Calculated properties

compound & space group & method & D(E) averaged from about 0.4 eV below to about 0.4 eV above E$_F$ [states/eV per atom] & spin polarisation near the Fermi level [%] & maximum site-projected spin moment [Bohr magnetons] \\
\hline
MnCu$_2$Ni & P4/mmm & r²SCAN & 0.302 & -10.81 & 3.909 \\